the reaction CH3OH* → CH3* + OH* on Rh(211) precovered with 1.7 acac per nm², 1.78 nm² cell, acac: acetylacetonate; harmonic transition-state theory on RPBE//rev-vdW-DF2; log10 of the forward rate constant in s⁻¹ (200 °C) -5.1; log10 of the forward rate constant in s⁻¹ (300 °C) -1.9; log10 of the forward rate constant in s⁻¹ (400 °C) 0.3; log10 of the backward rate constant in s⁻¹ (300 °C, per site at unit coverages) -7.3; log10 of the reaction probability per collision from the gas (300 °C, if the layer doesn't block it) -15.9
NH2/NH-terminated β-Si3N4(0001) (6.0 NH2 nm⁻², 6.0 NH nm⁻²), band of the symmetric N-H stretch of weakly hydrogen-bonded NH2 bonded to Si (one mode per cell) at the reacting site before the step N-HfCl(NH2)2* + NH3 → N-Hf(NH2)3* + HCl (earlier: HfCl4 binds at N-H and loses Cl as HCl, then NH3 replaces the grafted group's Cl with NH2, releasing HCl (twice)), in-plane cell area of 1.5 nm²; DFT (PBEsol) (remark: not checked against measurements); infrared intensity (per cell, field normal to the surface) 0.2 km/mol
amorphous multicomponent oxide with In, Ga and Zn cations in a mole ratio of 1:4:1, Ga atom (bonded to 4 O; 3.33 Å from the defect) at an O vacancy holding two H (charge 0; as two H on metals; the missing O was bonded to 3 Ga and 1 Zn; nearest metals Ga at 1.7 Å, Ga at 2.0 Å, Ga at 2.4 Å, Zn at 2.7 Å and Ga at 3.5 Å); r2SCAN meta-GGA (remark: not checked against measurements; a learned potential made the glass; with the core hole its sign may differ); initial-state Ga 1s binding-energy shift (relative to its element's mean in the defect-free film) -0.43 eV; initial-state Ga 1s binding-energy shift (relative to the same atom without the defect) 0.08 eV
a Si dangling bond (backed by three O) near the interface of SiO2 on Si0.75Ge0.25(001) strained to Si, 3.6 Å into the amorphous SiO2 from interface 2, total charge 0, reaction: Si-H + NH3 → Si-NH2 + H2; HISS + transition-state theory with a kT/h prefactor (remark: one path at one site in one model; an end point may not be fully relaxed; the products have a lower arrangement; not checked against measurements); log10 of the zero-point-corrected reverse rate per second (at 125 °C) -10.4; log10 of the zero-point-corrected reverse rate per second (at 400 °C) -0.6
single Cu atom adsorbed on a pseudomorphic Ru bilayer on Pt(111); transition-state theory on r2SCAN+rVV10 (remark: not checked against measurements; the added element's arrangement is assumed; only a scale, as the barrier is under 3 kT); rate per path of hopping in the easiest direction (250 °C) 1.3e+11 s⁻¹; rate per path of hopping in the easiest direction (400 °C) 2.4e+11 s⁻¹
4H-SiC, C–Ga complex (CSi–GaSi), 4H polytype, charge 0, Cs symmetry, local vibrational mode: the highest of 3, mostly of atoms other than the defect's C, in a phonon gap; RPBE at r2SCAN's lattice (remark: its lab check passed, but had no case like this); harmonic wavenumber 713 cm-1
Si(100)-(2×1) where each dimer bears one OH on one atom and one H on the other, the OH all on the same side of the row, one impact of a neutral 25 eV Ar atom, perpendicular incidence, aimed 0.1 Å off the highest Si atom, path 0.97 Å from H (2.0 Å above the top) and 0.73 Å from O (1.5 Å above the top), substrate at 0 K; r2SCAN molecular dynamics (remark: one trajectory, not a mean); greatest depth of the Ar (below the host's highest atom, negative above it) -0.92 Å; closest approach of the projectile to any H atom 1.73 Å; closest approach of the projectile to any O atom 1.70 Å; closest approach of the projectile to any Si atom 2.16 Å
cubic Mo3Si (Pm-3n, cubic), Ti in an interstitial position (Ti_i); r2SCAN meta-GGA (remark: not checked against measurements; it pushes an atom of Mo off its site); solution energy (against bulk Ti) 6.65 eV
monoclinic HfO2 (P21/c), interstitial Ni, in its lowest form at each charge; r2SCAN meta-GGA (remark: not checked against measurements); lowest principal value of the elastic dipole (positive if it expands the crystal) (charge 0) 4.1 eV; middle principal value of the elastic dipole (positive if it expands the crystal) (charge 0) 5.6 eV; highest principal value of the elastic dipole (positive if it expands the crystal) (charge 0) 13.1 eV
AbA-BcB-AbA-stacked 3-layer WSe2, sites labeled bottom to top, uppercase for anions and lowercase for cations; rev-vdW-DF2 (remark: not checked against measurements; sensitive to the choice of valence shells); interlayer binding energy (per interface) 22.40 meV/Å²
a free-standing (101) film of 6 cation layers cut from tetragonal (P42/nmc) Hf0.5Zr0.5O2, indexed on a 3.6 × 3.6 × 5.2 Å cell, Hf and Zr in alternate planes, bare, doped with 1 Be for Hf and 1 O vacancy per 45 Å² cell, dopants in the outermost cation layer; LDA on r2SCAN+rVV10 geometries (remark: not checked against measurements; the doped film is only metastable); solution energy (taking up wurtzite BeO and giving off monoclinic HfO2) 1.108 eV per Be; change on doping in the vacuum-level step (face near the dopants minus far face) -0.10 eV
hexagonal Ta5N6 (P63/mcm, hexagonal), diffusion of interstitial Au; r2SCAN meta-GGA; Bader charge of Au (at the transition state) 0.19 e; magnetic moment of Au (at the transition state) 0 μB; relaxation volume (at the transition state) 25.0 Å³; shortest Au-N distance (at the transition state) 1.91 Å
reactant complex of the gas-phase abstraction Ir(EtCp)(CO)2 + H → Ir(cyclo[C(CH2CH2)CHCHCHCH])(CO)2 + H2, spin multiplicity 2; PW6B95-D3(BJ)//ωB97X-D3(BJ) (remark: not checked against measurements); enthalpy at 298 K relative to the separated reactants -106.6 kJ/mol
NH3 adsorbed on the (0001) face of ruthenium after preadsorption of 1.9 C5H4CH3 groups per nm², in-plane cell area 1.59 nm²; optB88-vdW//rev-vdW-DF2 (remark: the same calculation in rev-vdW-DF2 missed its lab check on clean surfaces); adsorption energy (negative if bound) -0.85 eV
cubic CoSi2 (Fm-3m, cubic), bound P–vacancy pair, with the vacancy on the Co site,, Co vacancy creation plus P insertion beside 8 Si, chemical potentials set by P2 gas and pure cobalt; r2SCAN meta-GGA (remark: not checked against measurements); solution energy (without zero-point energy) 0.48 eV; solution energy (with zero-point energy) 0.51 eV
aqueous hydrolysis of the silicon–nitrogen bond by H2O in silicon nitride modeled as the SiF3-NHSiF3 cluster, microsolvated by 3 additional waters, in pure water, associative channel; ωB97M-V/SMD//B3LYP-D4 (remark: this method missed its lab check); Gibbs energy of the fourth transition state relative to the separated reactants (Si-N breaks, 25 °C) -5.0 kJ/mol; Gibbs energy of the product complex relative to the separated reactants (25 °C) -24.6 kJ/mol